Calculated properties

compound	symmetry	system	method	result
Hg2MgS3	Cmc21	missing S atom (V_S), Wyckoff site 8b, x = 0.16, y = 0.33, z = 0.88, growth conditions minimizing the defect formation energy	r2SCAN+rVV10 with HSE06 band edges	formation energy with Fermi level at valence band top (charge +2) -0.52 eV; formation energy with Fermi level at valence band top (charge 0) 1.29 eV; formation energy with Fermi level at valence band top (charge -1) 3.40 eV; formation energy with Fermi level at valence band top (charge -2) 5.24 eV
CsC3N3Se3	C2/c	-	HSE06	calculated layer band gap 2.45 eV
Li2AlO4B	P21/c	(001) facet, outermost layer O, subsurface B	r²SCAN	filled surface states above valence top 0.64 eV; empty surface states below conduction bottom 0.47 eV; tensile surface stress averaged over directions -0.2 N/m
Pd2BaS4	P21/m	S-site Br (Br_S), atomic position 2e: 0.8, 0.25, 0.51	r2SCAN with HSE06 band edges	transition level above valence band (+1/0) 0.86 eV; transition level below conduction band (+1/0) 0.92 eV; transition level above valence band (0/-1) 1.37 eV; transition level below conduction band (0/-1) 0.41 eV
BiMn7O12	Im-3	(100) surface, ending in 2 O over 2 O and 4 Mn	r²SCAN	work function 5.43 eV
AlSiP3	Pnma	H at an interstitial site (H_i)	r2SCAN with HSE06 band edges	transition level above valence band (+1/-1) 0.72 eV; transition level below conduction band (+1/-1) 0.15 eV
yttrium oxyfluoride	P21/c	(100) facet, outermost layer F, subsurface Y, from the bulk band edges	HSE06	ionization potential 7.99 eV
greenockite (cadmium sulfide)	-	S-site F (F_S), in the growth environment that most promotes this defect	r2SCAN+rVV10 with HSE06 band edges	formation energy with Fermi level at valence band top (charge +1) -0.59 eV; formation energy with Fermi level at valence band top (charge -1) 3.47 eV